[r²SCAN] CsScW2O8 (P-3m1): wavenumber of the most intense infrared band in the 770–1250 cm⁻¹ region = 808 1/cm, strength of the most intense infrared absorption line from 770 to 1250 cm⁻¹, normalised to the whole-spectrum total = 59 %, IIR of the most intense line in the range 770–1250 cm⁻¹ = 5899 km/mol per formula unit, volume-normalised total infrared band strength in the range 770–1250 cm⁻¹ = 31.45 km/mol per Å³
[r²SCAN] thortveitite-type scandium digermanate: wavenumber of the most intense infrared band in the 770–1250 cm⁻¹ region = 1032 1/cm, strength of the most intense infrared absorption line from 770 to 1250 cm⁻¹, normalised to the whole-spectrum total = 7 %, IIR of the most intense line in the range 770–1250 cm⁻¹ = 692 km/mol per formula unit, volume-normalised total infrared band strength in the range 770–1250 cm⁻¹ = 5.05 km/mol per Å³
[LDA] BiSiB3O8 (P21/c), window: 770 1250 (remark: with a line 89% as strong at 907 cm⁻¹): wavenumber of the most intense infrared band in the 770–1250 cm⁻¹ region = 863 1/cm